{"compound": "rutile TiO2", "space_group": "P42/mnm", "system": "Ta on Ti's site, charge 0, spin 1/2, about C2v symmetry, nucleus: Ti with 6 O at 1.86 to 2.03 Å, 2.86 Å from the atom with the most spin, the higher in isotropic coupling's size of 2 such", "method": "PBEsol on HSE06 geometries", "remark": "hardly checked against measurements for such a metal; the defect's images may have set the spin's place; much of the isotropic part may be the PAW potential's error; the orbital term is left out, and may be large", "isotropic hyperfine parameter a for ⁴⁷Ti [MHz]": 3.57}